Simulation summary

When Na2CrO4 (sodium chromate(VI)) (R-3, rhombohedral) (+0.5% biaxial strain in the (0001) plane) is calculated with r2SCAN meta-GGA, the calculated energy band gap is 3.25 eV. When InGaAs2 (R-3m, rhombohedral) (+1.5% biaxial strain in the (11-20) plane) is calculated with BLYP, the calculated energy band gap is 0.00 eV. As measured, Ga0.5In0.5As (alloy) has a band gap of 0.8 eV (polycrystal, 100 K, direct, n = 5e16 to 2.5e18 cm-3, photoconductivity). We ran HSE06 hybrid DFT on CdZn4S2Se3 (R3m) (+2.4% biaxial strain in the (0001) plane, other dimensions held) and found that its calculated energy band gap is 2.19 eV. We ran MS-PBEl on La2PdCdSb2O2 (P-4m2) and found that its calculated energy band gap is 0.00 eV. When C8H20AuF6N4P (C2/m, monoclinic) (at 3 GPa) is calculated with TPSSh, the calculated energy band gap is 4.34 eV. We ran HSE06 hybrid DFT on BaAg2As2 (I4/mmm, tetragonal) (+1.6% uniaxial strain along [001]) and found that its calculated energy band gap is 0.00 eV. We ran HSE06 hybrid DFT on ZrW3O8 (Cm, monoclinic) (on the lattice of ZrTi3O8) and found that its calculated energy band gap is 0.00 eV. We ran GW (G0W0@r2SCAN) on Ga4GeSb2Te (Fmm2, orthorhombic) (Fmm2 order) and found that its calculated energy band gap is 0.73 eV. We ran HSE06 hybrid DFT on Ge3Si3C4 (R3m, rhombohedral) (at 4 GPa) and found that its calculated energy band gap is 0.00 eV. When a two-dimensional (2D) nanosheet of Al2SeS (on the lattice of Ga2SeS) is calculated with HSE06@PBE, the calculated energy band gap is 2.73 eV. When MgIr2Pb2 (Pmmn, orthorhombic) is calculated with HSE06 hybrid DFT, the calculated energy band gap is 0.00 eV. When Y3VO6 (R3, rhombohedral) is calculated with HSE06 hybrid DFT (remark: doubtful: the run may have ended in a false, metastable or unconverged electronic or spin state), the calculated energy band gap is 0.00 eV. When SrCaN4 (C2) (at 6 GPa) is calculated with HSE06 hybrid DFT, the calculated energy band gap is 0.00 eV. We ran HISS on Hf2CAs (P63/mmc, hexagonal) (+2% biaxial strain in the (0001) plane, other dimensions held) and found that its calculated energy band gap is 0.00 eV. We ran DFT (PBEsol) on ZnV2Se4 (C2/m, monoclinic) (+1.5% biaxial strain in the (001) plane) and found that its calculated energy band gap is 0.00 eV. When Fe3Co3Pt2 (Fmmm, orthorhombic) (-0.75% biaxial strain in the (010) plane) is calculated with HSE06 hybrid DFT, the calculated energy band gap is 0.00 eV.